DFT results

decomposition SiH2N(CH3)2* → SiHN(CH3)2* + H* over Si-terminated IrSi(011), indexed with b < a < c by harmonic transition-state theory on rev-vdW-DF2 (remark: this method missed its lab check on barriers) → log10(k1/s⁻¹), forward step, T = 200 °C 7.8, log10(k1/s⁻¹), forward step, T = 300 °C 8.8, log10(k1/s⁻¹), forward step, T = 400 °C 9.4, base-10 logarithm of the per-site reverse rate constant in s⁻¹ at 300 °C and unit coverages 6.7
the reaction MoO2Cl2* + Si* → MoO2Cl* + SiCl* on Mo(110) precovered with 10.7 Si per nm², 1.12 nm² cell by harmonic transition-state theory on r2SCAN+rVV10//rev-vdW-DF2 (remark: the same calculation in rev-vdW-DF2 missed its lab check on clean surfaces' barriers; an adsorbed state may be short-lived; the surface itself rearranges; may be too fast, as any rise to the separated fragments isn't counted) → lg(kf/s⁻¹) at 200 °C, site-normalised, unit coverages 2.1, lg(kf/s⁻¹) at 300 °C, site-normalised, unit coverages 4.0, lg(kf/s⁻¹) at 400 °C, site-normalised, unit coverages 5.3
the reaction Ru(EtCp)2* + O* → Ru(cyclo[C(CHCH3)CHCHCHCH])(EtCp)* + OH* on Ru(0001) precovered with 7.5 O per nm², 1.59 nm² cell by harmonic transition-state theory on RPBE//rev-vdW-DF2 (remark: may be too fast, as any rise to the separated fragments isn't counted) → lg(kf/s⁻¹) at 200 °C, site-normalised, unit coverages -7.6, lg(kf/s⁻¹) at 300 °C, site-normalised, unit coverages -3.9, lg(kf/s⁻¹) at 400 °C, site-normalised, unit coverages -1.4
decomposition of chemisorbed or physisorbed Ti(NH)I4 to surface-bound Ti(NH)I3 and I on N/Ti-terminated TiN(100) by harmonic transition-state theory on rev-vdW-DF2 (remark: this method missed its lab check on barriers; the barrier may be too low, as DFT didn't follow the whole path) → log10(k1/s⁻¹), forward step, T = 200 °C 9.7, log10(k1/s⁻¹), forward step, T = 300 °C 10.2, log10(k1/s⁻¹), forward step, T = 400 °C 10.5, base-10 logarithm of the per-site reverse rate constant in s⁻¹ at 300 °C and unit coverages 0.5
dissociation of Ta(NH3)Cl3* into Ta(NH2)Cl3* and H* on N-terminated ε-TaN(10-11) by harmonic transition-state theory on r2SCAN+rVV10//rev-vdW-DF2 (remark: the same calculation in rev-vdW-DF2 missed its lab check on barriers; further bonds break past the saddle) → log10(k1/s⁻¹), forward step, T = 200 °C 6.2, log10(k1/s⁻¹), forward step, T = 300 °C 7.2, log10(k1/s⁻¹), forward step, T = 400 °C 8.0, base-10 logarithm of the per-site reverse rate constant in s⁻¹ at 300 °C and unit coverages -4.7
the reaction Al(CH3)3* + RhCl3* → Al(CH3)3Cl* + RhCl2* on Rh(111) by harmonic transition-state theory on r2SCAN+rVV10//rev-vdW-DF2 (remark: the same calculation in rev-vdW-DF2 missed its lab check on barriers; close to its periodic image, so may depend on the cell's size; only an estimate, as no saddle converged; the slab's lower magnetic state isn't used; further bonds break past the saddle) → lg(kf/s⁻¹) at 200 °C, site-normalised, unit coverages 0.8, lg(kf/s⁻¹) at 300 °C, site-normalised, unit coverages 3.0, lg(kf/s⁻¹) at 400 °C, site-normalised, unit coverages 4.6
reaction Co(iPr-amd)* → Co* + iPr-amd* on Co/Si-terminated CoSi(100), iPr-amd: N,N'-diisopropylacetamidinate by harmonic transition-state theory on optB88-vdW//rev-vdW-DF2 (remark: the same calculation in rev-vdW-DF2 missed its lab check on barriers; DFT didn't follow the whole path) → log10(k1/s⁻¹), forward step, T = 200 °C -0.6, log10(k1/s⁻¹), forward step, T = 300 °C 1.9, log10(k1/s⁻¹), forward step, T = 400 °C 3.6, base-10 logarithm of the per-site reverse rate constant in s⁻¹ at 300 °C and unit coverages 4.1
the reaction Mo(NH2)F* + H* → Mo(NH2)* + HF* on Mo/N-terminated β-Mo2N(001) by harmonic transition-state theory on RPBE//rev-vdW-DF2 (remark: the saddle is only one stage's, and another may be higher; DFT didn't follow the whole path) → lg(kf/s⁻¹) at 200 °C, site-normalised, unit coverages -9.6, lg(kf/s⁻¹) at 300 °C, site-normalised, unit coverages -5.4, lg(kf/s⁻¹) at 400 °C, site-normalised, unit coverages -2.4, base-10 logarithm of the per-site reverse rate constant in s⁻¹ at 300 °C and unit coverages 13.1
reaction TiBr4* + SiCl3* → TiBr3* + SiBrCl3* on Si-terminated C49-TiSi2(021) (axes a < c < b) by harmonic transition-state theory on RPBE//rev-vdW-DF2 (remark: the path may rise further; only an estimate, as no saddle converged; further bonds break past the saddle) → lg(kf/s⁻¹) at 200 °C, site-normalised, unit coverages 9.6, lg(kf/s⁻¹) at 300 °C, site-normalised, unit coverages 10.0, lg(kf/s⁻¹) at 400 °C, site-normalised, unit coverages 10.4
bond scission of adsorbed CH3CNCH that gives CH2CNCH* and H* on iridium (111) by harmonic transition-state theory on r2SCAN+rVV10//rev-vdW-DF2 (remark: the same calculation in rev-vdW-DF2 missed its lab check on barriers) → log10(k1/s⁻¹), forward step, T = 200 °C 8.1, log10(k1/s⁻¹), forward step, T = 300 °C 8.9, log10(k1/s⁻¹), forward step, T = 400 °C 9.5, base-10 logarithm of the per-site reverse rate constant in s⁻¹ at 300 °C and unit coverages 7.3
SiHCl(ads) → SiCl(ads) + H(ads) on Ni-terminated δ-Ni2Si(100) (axes b < a < c) by harmonic transition-state theory on optB88-vdW//rev-vdW-DF2 (remark: the same calculation in rev-vdW-DF2 missed its lab check on barriers) → log10(k1/s⁻¹), forward step, T = 200 °C 10.7, log10(k1/s⁻¹), forward step, T = 300 °C 11.2, log10(k1/s⁻¹), forward step, T = 400 °C 11.5, base-10 logarithm of the per-site reverse rate constant in s⁻¹ at 300 °C and unit coverages 11.6
reaction (Cp)* → CHCHCHCHCH* on Si-terminated NbSi2(10-12) by harmonic transition-state theory on optB88-vdW//rev-vdW-DF2 (remark: the same calculation in rev-vdW-DF2 missed its lab check on barriers) → log10(k1/s⁻¹), forward step, T = 200 °C -0.9, log10(k1/s⁻¹), forward step, T = 300 °C 1.5, log10(k1/s⁻¹), forward step, T = 400 °C 3.1, log10 kb(300 °C) in s⁻¹, backward reaction -0.5
Cl transfer to the surface (Si2Cl6* → SiCl2SiCl3* + Cl*) on the Si-terminated CoSi2(111) slab with a preadsorbed Co layer of 2.7 atoms nm⁻², 1.12 nm² surface supercell by harmonic transition-state theory on RPBE//rev-vdW-DF2 (remark: DFT didn't follow the whole path; the saddle is mainly another motion than the bond's breaking; the reactant is unbound in this method, so this means little) → log10(k1/s⁻¹), forward step, T = 200 °C 11.0, log10(k1/s⁻¹), forward step, T = 300 °C 11.2, log10(k1/s⁻¹), forward step, T = 400 °C 11.4
elementary step Al(CH3)2F* → Al(CH3)F* + CH3* on IrAl(110) with mixed Al/Ir termination by harmonic transition-state theory on optB88-vdW//rev-vdW-DF2 (remark: the same calculation in rev-vdW-DF2 missed its lab check on barriers) → log10(k1/s⁻¹), forward step, T = 200 °C 10.8, log10(k1/s⁻¹), forward step, T = 300 °C 11.3, log10(k1/s⁻¹), forward step, T = 400 °C 11.6, base-10 logarithm of the per-site reverse rate constant in s⁻¹ at 300 °C and unit coverages 8.1, log10 of the reactive sticking coefficient at 300 °C 0.0
dissociation of SiH3N(CH3)2* into SiH2N(CH3)2* and H* on the Si-terminated TiSi(210) surface (lattice parameters b < c < a) by harmonic transition-state theory on RPBE//rev-vdW-DF2 → log10(k1/s⁻¹), forward step, T = 200 °C 13.0, log10(k1/s⁻¹), forward step, T = 300 °C 13.0, log10(k1/s⁻¹), forward step, T = 400 °C 13.1, base-10 logarithm of the per-site reverse rate constant in s⁻¹ at 300 °C and unit coverages 11.1, log10 of the reactive sticking coefficient at 300 °C -2.6
bond scission of adsorbed CH3N(CH3)CH2C(CH3)(O)O that gives CH3N(CH2)CH2C(CH3)(O)O* and H* on copper (111) by harmonic transition-state theory on r2SCAN+rVV10//rev-vdW-DF2 (remark: the same calculation in rev-vdW-DF2 missed its lab check on barriers) → log10(k1/s⁻¹), forward step, T = 200 °C 5.2, log10(k1/s⁻¹), forward step, T = 300 °C 6.7, log10(k1/s⁻¹), forward step, T = 400 °C 7.8, base-10 logarithm of the per-site reverse rate constant in s⁻¹ at 300 °C and unit coverages 10.2